Computed values

Within HSE03, a (11-20)-oriented surface of rhombohedral niobium vanadium carbide (NbV2C2) (R-3m) (10.5 Å thick film) (remark: doubtful: it includes the strain energy of another functional's geometry) is found to have a surface formation energy of 3.4 J m-2.
Within BEEF-vdW, cubic Hf-Ti-Mo-Co compound HfTiMoCo (F-43m) is found to have a density of electronic states g(E) within roughly 0.4 eV on either side of the Fermi level of 0.965 states/eV per atom.
Within BLYP, substitutional strontium on the lanthanum site (Sr_La) in rhombohedral lanthanum bismuth sulfide (La2BiS) (R-3m) (1-in-14 replacement) is found to have a density of electronic states g(E) within roughly 0.4 eV on either side of the Fermi level of 0.470 states/eV per atom.
A thin film exposing the (001) face of Ti-Nb compound Ti2Nb (approx. thickness 13 Å, Hf instead of the outermost Ti) was studied in PBEsol+SOC, where its density of electronic states g(E) within roughly 0.2 eV on either side of the Fermi level equals 1.565 states/eV per atom.
A neutral arsenic vacancy defect (Vac_As) (next to 3 B and 1 Ga) in trigonal As2BGa (P3m1) (36-atom supercell, referenced to the pure elements) was studied in DFT (LDA) (remark: doubtful: it includes the strain energy of another functional's geometry), where its formation energy equals 1.3 eV.
Within PBEsol+D3(BJ), orthorhombic indium gallium aluminum antimonide (InGaAl3Sb5) (Imm2) (remark: doubtful: it includes the strain energy of another functional's geometry) is found to have a ΔH_f of 0.0 eV per atom.
Neutral antisite phosphorus on the gallium sublattice (P_Ga) (site 7 of 8) in trigonal As3Ga4P (P3m1) (48-atom host supercell) was studied in DFT-PBEsol (remark: doubtful), where its total spin moment per cell equals 0.143 μ_B and its largest single-site spin moment (m_max) equals 0.021 μ_B.
A neutral magnesium vacancy defect (Vac_Mg) (site 1 of 3) in rhombohedral magnesium tantalum nitride (Mg5Ta3N8) (R-3m) (32-atom host supercell) was studied in DFT (r2SCAN), where its mean outward relaxation of the nearest neighbours around the defect equals 0.057 Å and its maximum host-atom displacement Δr_max equals 0.265 Å.
The (110) surface of Sc2NiGa (P4/mmm) (9.1 Å film) was studied in DFT-PBEsol, where its surface formation energy equals 1.4 J m-2.
Within r²SCAN+D3(BJ), substitutional phosphorus on the selenium site (P_Se) (site 1 of 4) in trigonal In3SSe2 (P3m1) (1-in-12 replacement) is found to have a total spin moment per cell of 1 μ_B and a largest single-site spin moment (m_max) of 0.272 μ_B.
Within r²SCAN+rVV10, Ag substituting for Al in ZnAl2O4 spinel (Fd-3m) (1 in 8) is found to have a total spin moment per cell of 2 μ_B and a largest single-site spin moment (m_max) of 0.789 μ_B.
Bi2Te3-type In2Te3 (R-3m) was studied in rev-vdW-DF2, where its density of electronic states g(E) within roughly 0.4 eV on either side of the Fermi level equals 0.378 states/eV per atom.
The (100) surface of IrRh2Zn (I-4m2) (3.8 Å film) was studied in rVV10, where its density of electronic states g(E) within roughly 0.2 eV on either side of the Fermi level equals 1.196 states/eV per atom.
Within DFT (LDA), monoclinic Fe-Pd compound Fe5Pd7 (C2/m) is found to have a total magnetic moment per atom of 1.4 μB/atom.
Within DFT (r2SCAN), substitutional sulfur on the tellurium site (S_Te) (site 1 of 2) in trigonal NbSe6Te2W3 (P3m1) (1-in-8 replacement) is found to have a density of electronic states g(E) within roughly 0.4 eV on either side of the Fermi level of 0.249 states/eV per atom.
Within DFT (LDA), tetragonal magnesium indium aluminum telluride (MgInAlTe4) (I-4) is found to have a computed width of the largest electronic gap close to E_F of 1.397 eV and a computed E_gap (HOMO-LUMO) of 1.397 eV.
The (001) surface of PdAu2In6 (Immm) (13.7 Å film) was studied in PET-MAD-S 1.6 (machine-learned potential), where its surface formation energy equals 0.7 J m-2.
Within vdW-DF3-opt2, the (001) surface of Y2Te3 (Fddd) (19.3 Å film) is found to have an ionization potential (IP) of 5.1 eV.
Within hybrid DFT (HSE06), a (100)-oriented surface of tetragonal AsCo2PSr (I4mm) (5.7 Å thick film) is found to have a total magnetic moment per atom of 0.4 μB/atom.
A neutral cobalt vacancy defect (Vac_Co) in tetragonal calcium cobalt platinum nitride (Ca2CoPtN) (P4/mmm) (30-atom host supercell) was studied in r²SCAN+rVV10 (remark: doubtful: the cells may be in different spin or electronic states, so their differences needn't come from the stated change), where its density of electronic states g(E) within roughly 0.4 eV on either side of the Fermi level equals 0.309 states/eV per atom.
A neutral nickel vacancy defect (Vac_Ni) (4-fold site) in tetragonal Y-Ru-Ni-Ga compound Y2RuNi3Ga4 (P-4m2) (30-atom host supercell) was studied in DFT-PBEsol, where its density of electronic states g(E) within roughly 0.4 eV on either side of the Fermi level equals 0.655 states/eV per atom.
Within hybrid DFT (HSE06), Rb substituting for Ba in CsLi2BaBr5 (P4/mmm) (1 in 4) is found to have a computed width of the largest electronic gap close to E_F of 5.358 eV and a computed E_gap (HOMO-LUMO) of 0.000 eV.
Within HSE03, a (101)-oriented surface of O2V(R) (4.8 Å thick film) (remark: doubtful) is found to have an ionization potential (IP) of 6.1 eV.
Within PET-OMat-S (machine-learned potential), the (11-20) surface of YPd2ZnGa2 (P-3m1) (8.5 Å film) is found to have a surface formation energy of 1.1 J m-2.
Within DFT (LDA), a (100)-oriented surface of tetragonal Zr-Mn-Pt compound ZrMnPt2 (I4/mmm) (8.0 Å thick film) (remark: doubtful: it includes the strain energy of another functional's geometry) is found to have a surface formation energy of 2.6 J m-2.
Substitutional cerium on the tungsten site (Ce_W) in tetragonal BaO4W (1-in-4 replacement) was studied in DFT (r2SCAN), where its substitution energy E_sub equals 3.2 eV.
Substitutional aluminum on the cobalt site (Al_Co) in marcasite-type CoSe2 (1-in-8 replacement) was studied in hybrid DFT (HSE06) (remark: doubtful: the cell isn't fully relaxed), where its density of electronic states g(E) within roughly 0.4 eV on either side of the Fermi level equals 0.477 states/eV per atom.
Within hybrid DFT (HSE06), substitutional phosphorus on the germanium site (P_Ge) in stannite Cu2GeHgS4 (I-42m) (1-in-4 replacement) is found to have a substitution energy E_sub of 1.9 eV.
monoclinic PtSe3TeTi (Cm) was studied in MGGAC (remark: doubtful: the average over energy may be far from the value at the Fermi level itself, and can even change the other way), where its density of electronic states g(E) within roughly 0.4 eV on either side of the Fermi level equals 0.167 states/eV per atom.
A neutral Eu vacancy (site 1 of 2) in Eu2SiS4 (P21/m) (28-atom cell) was studied in DFT-PBEsol, where its total spin moment per cell equals 47 μ_B and its largest single-site spin moment (m_max) equals 6.689 μ_B.
Within rVV10, rhombohedral HHfITe (R3m) is found to have an average volume per atom of 23 A^3/atom.
A sheet of Sc3CF3 (R-3) (1 layer) was studied in rVV10, where its work function Φ equals 3.7 eV.